DFT results

crystal; symmetry; system; experimental value; method; ionization potential [eV]
wurtzite InAs; P63mc; (10-10) surface, 7.5 Å film; InAs (F-43m): ionisation energy 5.3 eV (photoemission threshold); PBE0+D3(BJ); 5.60